When Sn<sub>3</sub>GeSi<sub>3</sub> [Cm] ([001], [010] shear strain component = +1.5%) is calculated with PET-OMAD-S (machine-learned potential), the E<sub>strain</sub> is 0.548 meV/atom and the shearing stress is 0.450 GPa.